Computed values

With r²SCAN, we obtain for glassy Ge–As–Te–Se (15 at.% Ge, 20 at.% As, 20 at.% Te and 45 at.% Se) (remark: a learned potential made the glass) a static dielectric constant of 11.8.

With r2SCAN with HSE06's shift, we obtain for glassy Zn0.57Ge0.23W0.2Ox (remark: a learned potential made the glass) a calculated Tauc gap of 3.91 eV and a refractive index at 633 nm of 1.952.

Calculations on glassy Si0.5K0.3Ge0.2Ox with r2SCAN+rVV10 (remark: a learned potential made the glass) yield a density of 2.628 g/cm³, a Young's modulus of 40.9 GPa, a mean coordination of the cations of 4.81, a mean bond length of 2.159 Å and a formation energy of -2.56 eV/atom.

Calculations on glassy Si0.6B0.25P0.15Ox with r2SCAN with HSE06's shift (remark: a learned potential made the glass) yield a calculated Tauc gap of 7.95 eV and a refractive index at 633 nm of 1.482.

With r2SCAN+rVV10, we obtain for glassy Al0.4Ta0.4Ti0.2Ox (remark: a learned potential made the glass) a density of 5.601 g/cm³, a Young's modulus of 115 GPa, a mean coordination of the cations of 5.18, a mean bond length of 1.905 Å and a formation energy of -3.13 eV/atom.

Calculations on glassy Si0.49Al0.34Mg0.17Ox with r2SCAN with HSE06's shift (remark: a learned potential made the glass) yield a calculated Tauc gap of 6.19 eV and a refractive index at 633 nm of 1.569.

With r2SCAN with HSE06's shift, we obtain for amorphous As18Ge17Te33Se32 (remark: a learned potential made the glass; this method failed a lab check: Tauc gap, between like materials) a calculated Tauc gap of 1.02 eV.

Calculations on glassy Ge–As–Te–S (25 at.% Ge, 5 at.% As, 30 at.% Te and 40 at.% S) with r²SCAN (remark: a learned potential made the glass) yield a static dielectric constant of 12.1.

Calculations on amorphous Ge29Se71 with a learned potential yield a density of 3.889 g/cm³, a number density of 30.36 atoms/nm³ and a mean coordination of 2.588.

Calculations on amorphous Ge19Te47S34 with r2SCAN+rVV10 (remark: a learned potential made the glass) yield a density of 4.407 g/cm³, a Young's modulus of 18.2 GPa, a mean coordination of 2.42, a mean bond length of 2.471 Å and a formation energy of -0.0869 eV/atom.

Calculations on a-Co–B–C (70 at.% Co, 23 at.% B and 7 at.% C) with r²SCAN (remark: a learned potential made the glass) yield a density of 8.078 g/cm³, a mean coordination of 11.6, a mean bond length of 2.346 Å and a formation energy of 0.0784 eV/atom.

Calculations on a-Co–Nb (83 at.% Co and 17 at.% Nb) with r²SCAN (remark: a learned potential made the glass) yield a density of 8.912 g/cm³, a mean coordination of 12.5, a mean bond length of 2.584 Å and a formation energy of 0.0862 eV/atom.